{"formula": "amorphous-phase InGaZnO4", "case": "Zn atom (bonded to 4 O; 2.49 Å from the defect) at interstitial H (charge -1; as a hydroxyl; nearest metals Zn at 2.3 Å, In at 2.4 Å, Zn at 2.4 Å, Zn at 2.5 Å and Zn at 2.8 Å)", "xc": "LAK on r²SCAN geometries", "remark": "such values missed their lab check; a learned potential made the glass; it may ionize in a larger cell; metals trap two of the electrons, and in HSE06 such forms are almost never as stable as charge +1; includes a lasting rearrangement of the glass", "⁶⁷Zn quadrupole coupling C_Q (eQV_zz/h) [MHz]": -21.2}